At the DD-RSH-CAM level, interstitial P in 4H-SiC (space group P63mc) (remark: the guest may have taken a host atom's site) shows a distance from the P atom to its nearest neighbour, C (charge +5) of 1.75 Å.